Relaxed structures from a DFT study of the reaction O-H* + Ti(OiPr)4 → O-Ti(OiPr)3* + iPrOH (first ligand exchange) on hydroxylated monoclinic HfO2(-111), with 2.3 terminal OH, 2.3 bridging OH and 2.3 H2O per nm²

They can include metastable forms and reference structures, such as a clean host or a free molecule. Learned potentials proposed many of the starting structures, and made any amorphous part.

A slab (C9H44Hf36O87Ti), relaxed in r2SCAN+rVV10 with the first 54 atoms held:
177
Lattice="11.8704 0 0 -4.9449 11.0328 0 0 0 30" pbc="T T F"
H 5.781 0.335 6.001
H 0.175 4.016 6.002
H 6.436 7.677 6
H 2.74 1.61 6.149
H 3.403 8.965 6.148
O 3.085 2.509 6.249
H 2.27 3.106 6.204
H 9.008 5.277 6.155
H 8.532 6.772 6.204
O 3.746 9.864 6.249
H 2.931 10.46 6.204
O -2.521 6.178 6.25
O 6.57 0.337 6.549
O 7.226 7.679 6.548
O 0.965 4.016 6.55
H 7.351 2.435 6.778
H 1.745 6.111 6.779
H -3.86 9.795 6.774
O 7.866 3.129 7.224
O 2.26 6.805 7.224
O -3.345 10.486 7.223
O 10.631 0.476 7.784
O 5.025 4.154 7.785
O -0.58 7.831 7.784
O 4.208 0.469 7.934
O -1.397 4.146 7.936
O 4.867 7.824 7.936
Hf 9.511 2.274 8.338
Hf 3.906 5.952 8.338
Hf -1.699 9.63 8.337
Hf 3.778 2.548 8.42
Hf -1.828 6.225 8.42
Hf 4.438 9.903 8.42
O 8.237 0.675 8.486
O 2.632 4.353 8.487
O -2.974 8.031 8.483
Hf 6.253 0.118 8.598
O 1.75 1.951 8.561
Hf 0.649 3.796 8.598
O 8.016 5.628 8.565
Hf 6.913 7.473 8.598
O 2.41 9.307 8.561
Hf 0.501 0.396 8.899
Hf 6.766 4.074 8.9
Hf 1.161 7.751 8.899
O 5.815 2.093 9.198
O 0.21 5.771 9.199
O 6.476 9.449 9.198
O -0.583 2.231 9.48
O 5.682 5.909 9.48
O 0.077 9.586 9.479
O 8.479 3.11 9.806
O 2.873 6.789 9.806
O -2.731 10.466 9.805
O 3.734 2.852 10.456
O -1.865 6.532 10.459
O 4.399 10.19 10.456
O 6.621 0.146 10.836
O 1.018 3.843 10.841
O 7.271 7.52 10.843
O 0.209 0.294 11.022
O 6.467 3.977 11.024
O 0.868 7.643 11.022
Hf 5.461 1.994 11.354
Hf -0.143 5.675 11.363
Hf 6.126 9.345 11.356
O 4.208 0.408 11.597
Hf -0.262 2.296 11.611
O -1.398 4.095 11.595
O 4.863 7.769 11.633
Hf 0.395 9.641 11.613
Hf 5.994 5.98 11.662
O 9.651 1.683 11.806
Hf 8.506 3.488 11.796
O 4.04 5.357 11.822
Hf 2.908 7.146 11.822
O -1.566 9.04 11.804
Hf -2.699 10.839 11.808
Hf 8.395 0.105 12.023
Hf 2.792 3.776 12.044
Hf -2.82 7.463 12.035
O 1.781 1.808 12.399
O 8.039 5.492 12.378
O 2.439 9.135 12.411
O 7.236 1.941 12.542
O 1.627 5.618 12.59
O -3.98 9.292 12.575
O 4.504 2.903 12.924
O -1.098 6.615 12.938
O 5.184 10.282 12.931
O -0.23 2.66 13.617
O 0.404 9.977 13.625
O 6.001 6.31 13.686
O 8.849 3.542 13.913
O -2.368 10.885 13.934
O 3.244 7.175 14.029
O 8.033 0.025 14.14
O 2.47 3.696 14.216
O -3.181 7.358 14.198
Hf 1.487 1.702 14.514
Hf 7.739 5.359 14.479
Hf 2.127 9.062 14.517
O 0.243 0.154 14.804
Hf 7.596 1.963 14.777
O 6.512 3.779 14.779
Hf -3.603 9.329 14.812
O 5.614 1.379 14.875
O -0.003 5.098 14.858
Hf 1.965 5.635 14.851
O 0.895 7.493 14.894
Hf 5.138 10.636 14.941
Hf 4.496 3.165 14.978
Hf -1.147 6.904 14.971
O 6.284 8.786 14.986
Hf -1.275 3.511 15.073
Hf -0.614 10.84 15.098
Hf 4.971 7.286 15.225
O 9.646 1.64 15.454
O -1.566 8.965 15.484
O 3.216 1.588 15.637
O 9.485 5.295 15.623
O 3.873 9.101 15.573
O 4.105 5.211 15.668
O 0.375 2.655 16.185
O 6.66 6.151 16.183
O 1.058 10.026 16.192
H 0.887 3.368 16.612
H 1.572 10.751 16.599
O 7.301 1.659 16.819
H 7.137 6.732 16.792
O 1.562 5.342 16.851
O -3.879 9.276 16.876
O 5.142 3.278 17.036
O 5.862 10.751 17.128
H 11.139 0.628 17.164
H 5.946 2.726 17.199
H 0.317 6.251 17.177
O -0.497 6.867 17.161
H 6.69 10.171 17.185
H 8.121 1.635 17.322
O 4.58 7.113 17.333
H -0.141 7.754 17.308
H -3.077 9.297 17.404
H 2.259 5.303 17.53
Ti 4.971 5.15 17.56
H 8.077 4.5 17.684
H 2.162 8.132 17.727
H 4.427 9.075 17.856
C 4.229 8.11 18.32
H 2.758 2.42 18.353
H 8.363 6.859 18.442
C 2.749 8.03 18.642
H 1.332 3.407 18.732
C 7.767 4.784 18.7
O 3.572 4.902 18.689
O 6.381 5.078 18.672
C 2.236 2.96 19.147
H -2.256 5.82 19.107
C 8.542 6.021 19.12
H 2.499 7.084 19.126
H 7.415 2.75 19.335
H 6.163 8.03 19.271
H 2.474 8.85 19.31
C 5.108 7.968 19.546
H 9.063 3.335 19.632
C 8.006 3.614 19.64
C 3.144 4.028 19.734
H 4.896 2.78 19.805
H 1.94 2.25 19.922
H 8.243 6.326 20.126
H 4.938 7.014 20.051
H 4.888 8.776 20.247
H 2.567 4.653 20.431
C 4.33 3.435 20.47
H 7.728 3.883 20.661
H 4.997 4.217 20.83
H 3.978 2.85 21.322

A slab (C9H44Hf36O87Ti), relaxed in r2SCAN+rVV10 with the first 54 atoms held:
177
Lattice="11.8704 0 0 -4.9449 11.0328 0 0 0 30" pbc="T T F"
H 5.781 0.335 6.001
H 0.175 4.016 6.002
H 6.436 7.677 6
H 2.74 1.61 6.149
H 3.403 8.965 6.148
O 3.085 2.509 6.249
H 2.27 3.106 6.204
H 9.008 5.277 6.155
H 8.532 6.772 6.205
O 3.746 9.864 6.249
H 2.931 10.46 6.204
O -2.521 6.178 6.25
O 6.57 0.337 6.549
O 7.226 7.679 6.548
O 0.965 4.016 6.55
H 7.351 2.435 6.778
H 1.745 6.111 6.779
H -3.86 9.795 6.774
O 7.866 3.129 7.224
O 2.26 6.805 7.224
O -3.345 10.486 7.223
O 10.631 0.476 7.784
O 5.025 4.154 7.785
O -0.58 7.831 7.784
O 4.208 0.469 7.934
O -1.397 4.146 7.936
O 4.867 7.824 7.936
Hf 9.511 2.274 8.338
Hf 3.906 5.952 8.338
Hf -1.699 9.63 8.337
Hf 3.778 2.548 8.42
Hf -1.828 6.225 8.42
Hf 4.438 9.903 8.42
O 8.237 0.675 8.486
O 2.632 4.353 8.487
O -2.974 8.031 8.483
Hf 6.253 0.118 8.598
O 1.75 1.951 8.561
Hf 0.649 3.796 8.598
O 8.016 5.628 8.565
Hf 6.913 7.473 8.598
O 2.41 9.307 8.561
Hf 0.501 0.396 8.899
Hf 6.766 4.074 8.9
Hf 1.161 7.751 8.899
O 5.815 2.093 9.198
O 0.21 5.771 9.199
O 6.476 9.449 9.198
O -0.583 2.231 9.48
O 5.682 5.909 9.48
O 0.077 9.586 9.479
O 8.479 3.11 9.806
O 2.873 6.789 9.806
O -2.731 10.466 9.805
O 3.734 2.851 10.455
O -1.865 6.532 10.459
O 4.399 10.189 10.456
O 6.621 0.145 10.835
O 1.017 3.843 10.841
O 7.271 7.52 10.844
O 0.209 0.294 11.022
O 6.467 3.977 11.024
O 0.867 7.644 11.022
Hf 5.461 1.993 11.352
Hf -0.144 5.675 11.363
Hf 6.126 9.345 11.356
O 4.208 0.407 11.597
Hf -0.262 2.295 11.612
O -1.398 4.095 11.596
O 4.863 7.769 11.632
Hf 0.395 9.64 11.613
Hf 5.994 5.98 11.662
O 9.652 1.682 11.805
Hf 8.507 3.488 11.796
O 4.04 5.357 11.823
Hf 2.908 7.147 11.821
O -1.566 9.04 11.803
Hf -2.699 10.84 11.808
Hf 8.395 0.104 12.022
Hf 2.792 3.775 12.042
Hf -2.821 7.464 12.036
O 1.781 1.808 12.4
O 8.039 5.492 12.378
O 2.438 9.136 12.41
O 7.237 1.939 12.54
O 1.627 5.619 12.59
O -3.979 9.292 12.577
O 4.503 2.901 12.921
O -1.098 6.618 12.938
O 5.185 10.282 12.931
O -0.232 2.656 13.619
O 0.403 9.975 13.626
O 6.002 6.313 13.687
O 8.852 3.541 13.913
O -2.368 10.886 13.936
O 3.242 7.176 14.027
O 8.032 0.024 14.139
O 2.468 3.695 14.211
O -3.181 7.358 14.2
Hf 1.487 1.704 14.516
Hf 7.739 5.358 14.48
Hf 2.126 9.061 14.517
O 0.244 0.155 14.808
Hf 7.596 1.962 14.773
O 6.511 3.778 14.757
O -0.008 5.097 14.846
Hf 1.961 5.632 14.846
Hf -3.602 9.329 14.815
O 5.615 1.379 14.874
O 0.895 7.491 14.902
Hf 5.139 10.636 14.941
Hf 4.496 3.167 14.972
Hf -1.15 6.903 14.972
O 6.285 8.785 14.99
Hf -1.275 3.51 15.075
Hf -0.614 10.841 15.099
Hf 4.97 7.285 15.223
O 9.646 1.638 15.454
O -1.566 8.964 15.485
O 3.219 1.591 15.636
O 9.483 5.293 15.626
O 3.873 9.101 15.57
O 4.096 5.214 15.661
O 0.38 2.665 16.19
O 6.653 6.135 16.191
O 1.059 10.026 16.193
H 0.877 3.398 16.607
H 1.573 10.751 16.599
O 7.301 1.668 16.816
O 1.544 5.307 16.842
H 7.129 6.713 16.802
O -3.877 9.282 16.879
O 5.171 3.298 17.016
O 5.859 10.749 17.13
H 11.134 0.627 17.166
H 5.97 2.739 17.184
H 0.306 6.23 17.177
O -0.501 6.856 17.162
H 6.69 10.171 17.187
H 8.118 1.646 17.323
O 4.58 7.119 17.33
H -0.135 7.738 17.31
H -3.076 9.301 17.408
H 2.254 5.271 17.51
Ti 4.954 5.153 17.558
H 8 4.398 17.728
H 2.155 8.096 17.774
H 4.398 9.084 17.827
H 2.491 2.484 18.277
C 4.236 8.123 18.312
H 8.414 6.746 18.443
O 3.532 4.885 18.643
C 7.706 4.714 18.74
O 6.337 5.077 18.708
C 2.767 8.017 18.676
H 4.004 2.231 19.146
H -2.266 5.658 19.138
C 8.544 5.915 19.141
C 2.984 2.607 19.243
H 2.546 7.074 19.178
H 6.2 8.113 19.198
H 2.493 8.842 19.339
H 7.231 2.716 19.407
C 5.158 8.019 19.51
H 8.914 3.199 19.694
C 7.877 3.546 19.698
C 2.994 4.063 19.675
H 1.957 4.401 19.815
H 2.455 2.007 19.987
H 5.038 7.066 20.028
H 8.257 6.256 20.138
H 4.936 8.828 20.211
H 7.62 3.851 20.714
H 4.82 4.008 20.808
C 3.775 4.287 20.956
H 3.736 5.336 21.254
H 3.359 3.682 21.763

A slab (C9H44Hf36O87Ti), relaxed in r2SCAN+rVV10 with the first 54 atoms held:
177
Lattice="11.8704 0 0 -4.9449 11.0328 0 0 0 30" pbc="T T F"
H 5.781 0.335 6.001
H 0.175 4.016 6.002
H 6.436 7.677 6
H 2.74 1.61 6.149
H 3.403 8.965 6.148
O 3.085 2.509 6.249
H 2.27 3.106 6.204
H 9.008 5.277 6.155
H 8.532 6.772 6.204
O 3.746 9.864 6.249
H 2.93 10.46 6.204
O -2.521 6.178 6.25
O 6.57 0.337 6.549
O 7.226 7.679 6.548
O 0.964 4.016 6.55
H 7.351 2.435 6.778
H 1.745 6.111 6.779
H -3.86 9.795 6.774
O 7.866 3.129 7.224
O 2.26 6.805 7.224
O -3.345 10.486 7.223
O 10.631 0.476 7.784
O 5.026 4.154 7.785
O -0.58 7.831 7.784
O 4.208 0.469 7.934
O -1.398 4.146 7.936
O 4.867 7.824 7.936
Hf 9.511 2.274 8.338
Hf 3.906 5.952 8.338
Hf -1.699 9.63 8.337
Hf 3.778 2.548 8.42
Hf -1.828 6.225 8.42
Hf 4.438 9.903 8.42
O 8.237 0.675 8.486
O 2.632 4.353 8.487
O -2.974 8.031 8.483
Hf 6.253 0.118 8.598
O 1.75 1.951 8.561
Hf 0.649 3.796 8.598
O 8.016 5.628 8.565
Hf 6.913 7.473 8.598
O 2.41 9.307 8.561
Hf 0.501 0.396 8.9
Hf 6.766 4.074 8.9
Hf 1.161 7.751 8.899
O 5.815 2.093 9.198
O 0.21 5.771 9.199
O 6.476 9.449 9.198
O -0.583 2.231 9.48
O 5.682 5.909 9.48
O 0.077 9.586 9.479
O 8.479 3.11 9.806
O 2.873 6.789 9.806
O -2.731 10.466 9.805
O 3.735 2.851 10.455
O -1.866 6.531 10.459
O 4.4 10.191 10.456
O 6.621 0.146 10.836
O 1.018 3.843 10.841
O 7.271 7.52 10.844
O 0.209 0.294 11.022
O 6.467 3.977 11.024
O 0.867 7.644 11.022
Hf 5.461 1.993 11.352
Hf -0.144 5.675 11.362
Hf 6.126 9.345 11.356
O 4.208 0.408 11.597
Hf -0.262 2.295 11.612
O -1.398 4.094 11.597
O 4.863 7.769 11.632
Hf 0.396 9.64 11.612
Hf 5.994 5.98 11.663
O 9.651 1.682 11.806
Hf 8.506 3.488 11.796
O 4.04 5.357 11.824
Hf 2.908 7.148 11.82
O -1.566 9.04 11.804
Hf -2.699 10.84 11.808
Hf 8.395 0.105 12.024
Hf 2.792 3.776 12.042
Hf -2.82 7.464 12.036
O 1.78 1.808 12.4
O 8.039 5.491 12.379
O 2.438 9.137 12.41
O 7.236 1.941 12.542
O 1.627 5.619 12.588
O -3.98 9.292 12.577
O 4.505 2.902 12.922
O -1.098 6.616 12.938
O 5.184 10.282 12.932
O -0.232 2.657 13.62
O 0.403 9.978 13.626
O 6.002 6.312 13.687
O 8.85 3.541 13.915
O -2.369 10.885 13.935
O 3.244 7.178 14.026
O 8.033 0.025 14.142
O 2.468 3.695 14.211
O -3.18 7.358 14.199
Hf 1.487 1.702 14.516
Hf 7.739 5.359 14.479
Hf 2.126 9.062 14.517
O 0.243 0.154 14.81
Hf 7.596 1.963 14.779
O 6.512 3.78 14.778
Hf 1.965 5.634 14.841
Hf -3.604 9.328 14.814
O 5.615 1.379 14.876
O -0.004 5.097 14.853
O 0.894 7.493 14.893
Hf 5.138 10.636 14.943
Hf 4.495 3.165 14.972
Hf -1.147 6.903 14.972
O 6.284 8.785 14.989
Hf -1.274 3.511 15.076
Hf -0.615 10.841 15.099
Hf 4.968 7.285 15.225
O 9.646 1.638 15.458
O -1.567 8.966 15.486
O 3.216 1.589 15.635
O 9.484 5.295 15.624
O 3.872 9.1 15.574
O 4.112 5.211 15.652
O 0.38 2.661 16.192
O 6.66 6.15 16.188
O 1.058 10.026 16.192
H 0.886 3.381 16.616
H 1.571 10.748 16.601
O 7.299 1.672 16.822
O 1.567 5.331 16.837
H 7.14 6.732 16.793
O -3.882 9.271 16.878
O 5.14 3.28 17.035
O 5.857 10.741 17.131
H 11.131 0.619 17.173
H 5.941 2.722 17.2
H 0.323 6.24 17.17
O -0.493 6.854 17.161
H 6.687 10.162 17.187
H 8.117 1.65 17.328
O 4.559 7.1 17.334
H -0.14 7.74 17.32
H -3.081 9.293 17.407
Ti 4.983 5.148 17.547
H 2.278 5.306 17.506
H 8.097 4.531 17.72
H 2.147 8.132 17.714
H 4.415 9.063 17.866
C 4.208 8.097 18.324
H 8.327 6.892 18.484
H 2.95 2.898 18.561
O 3.55 4.849 18.639
C 2.725 8.017 18.633
C 7.765 4.807 18.731
O 6.375 5.074 18.686
H 2.471 7.066 19.103
H 1.018 4.353 19.193
H -2.283 5.875 19.168
C 8.512 6.058 19.165
H 7.456 2.76 19.348
C 3.073 3.684 19.319
H 6.132 8.006 19.294
H 2.446 8.829 19.309
C 5.075 7.941 19.558
H 9.075 3.393 19.699
C 8.011 3.641 19.674
H 5.034 2.974 19.872
C 1.729 4.012 19.947
H 4.899 6.983 20.051
H 8.192 6.357 20.166
C 4.089 3.231 20.349
H 4.848 8.743 20.263
H 1.318 3.126 20.435
H 7.692 3.898 20.686
H 1.845 4.797 20.697
H 3.716 2.355 20.884
H 4.274 4.029 21.072

A slab (C9H44Hf36O87Ti), relaxed in r2SCAN+rVV10 with the first 54 atoms held:
177
Lattice="11.8704 0 0 -4.9449 11.0328 0 0 0 30" pbc="T T F"
H 5.781 0.335 6.001
H 0.175 4.016 6.002
H 6.436 7.677 6
H 2.74 1.61 6.149
H 3.403 8.965 6.148
O 3.085 2.509 6.249
H 2.27 3.106 6.204
H 9.008 5.277 6.155
H 8.532 6.772 6.205
O 3.746 9.864 6.249
H 2.931 10.46 6.204
O -2.521 6.178 6.25
O 6.57 0.337 6.549
O 7.226 7.679 6.548
O 0.965 4.016 6.55
H 7.351 2.435 6.778
H 1.745 6.111 6.779
H -3.86 9.795 6.774
O 7.866 3.129 7.224
O 2.26 6.805 7.224
O -3.345 10.486 7.223
O 10.631 0.476 7.784
O 5.025 4.154 7.785
O -0.58 7.831 7.784
O 4.208 0.469 7.934
O -1.397 4.146 7.936
O 4.867 7.824 7.936
Hf 9.511 2.274 8.338
Hf 3.906 5.952 8.338
Hf -1.699 9.63 8.337
Hf 3.778 2.548 8.42
Hf -1.828 6.225 8.42
Hf 4.438 9.903 8.42
O 8.237 0.675 8.486
O 2.632 4.353 8.487
O -2.974 8.031 8.483
Hf 6.253 0.118 8.598
O 1.75 1.951 8.561
Hf 0.649 3.796 8.598
O 8.016 5.628 8.565
Hf 6.913 7.473 8.598
O 2.41 9.307 8.561
Hf 0.501 0.396 8.899
Hf 6.766 4.074 8.9
Hf 1.161 7.751 8.899
O 5.815 2.093 9.198
O 0.21 5.771 9.199
O 6.476 9.449 9.198
O -0.583 2.231 9.48
O 5.682 5.909 9.48
O 0.077 9.586 9.479
O 8.479 3.11 9.806
O 2.873 6.789 9.806
O -2.731 10.466 9.805
O 3.742 2.863 10.458
O -1.854 6.539 10.459
O 4.403 10.218 10.45
O 6.62 0.164 10.832
O 1.018 3.861 10.845
O 7.286 7.511 10.838
O 0.199 0.303 11.025
O 6.47 3.972 11.023
O 0.866 7.643 11.025
Hf 5.462 1.997 11.354
Hf -0.143 5.674 11.364
Hf 6.126 9.352 11.351
O 4.203 0.418 11.581
O -1.409 4.088 11.553
Hf 5.998 5.974 11.612
O 4.862 7.769 11.567
Hf 0.397 9.65 11.614
Hf -0.268 2.317 11.653
Hf 8.521 3.485 11.818
O 4.037 5.371 11.828
Hf 2.907 7.174 11.805
O -1.553 9.035 11.839
Hf -2.706 10.855 11.801
O 9.663 1.68 11.868
Hf 8.391 0.094 12.028
Hf 2.788 3.783 12.039
Hf -2.808 7.453 12.034
O 1.763 1.828 12.37
O 8.037 5.481 12.387
O 2.432 9.163 12.387
O -3.972 9.297 12.54
O 7.233 1.938 12.566
O 1.626 5.622 12.618
O 4.51 2.927 12.936
O 5.141 10.226 12.928
O -1.095 6.521 12.965
O 6.027 6.364 13.623
O 0.438 10.043 13.612
O -0.198 2.822 13.673
O 3.266 7.253 13.941
O -2.358 10.929 13.916
O 8.849 3.538 13.959
O 8.039 0.002 14.174
O 2.451 3.701 14.207
O -3.182 7.404 14.165
Hf 1.485 1.715 14.503
Hf 7.765 5.389 14.488
Hf 2.141 9.073 14.524
O 0.205 0.137 14.63
O 0.872 7.497 14.715
Hf 7.599 1.976 14.769
Hf 2.066 5.688 14.784
Hf -3.618 9.361 14.754
O 5.612 1.435 14.871
O 6.515 3.833 14.864
Hf 4.48 3.227 14.966
Hf -1.137 7.017 14.994
O 6.285 8.786 14.956
Hf 5.129 10.595 14.951
Hf 5.018 7.208 15.107
Hf -0.601 10.89 15.074
Hf -1.28 3.477 15.264
O -1.565 9.02 15.419
O 9.614 1.628 15.467
O 0.202 5.061 15.48
O 4.055 5.299 15.467
O -2.336 5.369 15.47
O 3.233 1.634 15.629
O 3.892 9.005 15.638
O 0.365 2.312 16.161
O 6.675 6.326 16.2
O 1.043 10.028 16.178
H 7.193 7.019 16.639
H 1.563 10.743 16.596
O 7.241 1.601 16.815
O -3.859 9.26 16.824
H 0.842 2.786 16.891
O 2.014 6.24 16.874
H 11.296 0.681 16.965
O 5.217 3.221 17.144
O -0.709 6.968 17.078
O 5.946 10.828 17.062
H 6.002 2.58 17.164
H 5.613 4.102 17.219
H 6.732 10.204 17.151
H 2.78 5.858 17.318
H -3.046 9.264 17.336
H 8.028 1.564 17.367
H 8.648 3.705 17.386
O -1.211 4.068 17.447
H -0.345 7.811 17.371
Ti 0.339 5.28 17.569
O 1.481 3.831 17.963
C 9.424 3.899 18.146
H 9.006 6.007 18.222
H 2.677 1.511 18.267
H 9.846 1.801 18.49
H 0.97 1.282 18.693
C 9.023 5.152 18.897
C 1.915 1.719 19.022
H 0.857 7.979 18.978
C 9.538 2.686 19.053
H 3.899 3.602 19.104
C 1.789 3.222 19.215
O 0.441 5.993 19.233
H 8.03 5.021 19.334
H 8.585 2.479 19.546
H -1.542 7.727 19.626
H -2.136 5.352 19.699
H 10.29 2.872 19.824
C 3.065 3.829 19.769
C 0.57 7.289 19.787
H 0.963 3.434 19.909
H 2.954 4.909 19.862
H 2.201 1.24 19.96
H 2.643 7.05 20.35
C -0.755 7.739 20.381
H 3.283 3.423 20.76
C 1.687 7.291 20.816
H -0.663 8.751 20.779
H -1.048 7.073 21.196
H 1.774 8.277 21.278
H 1.483 6.555 21.596
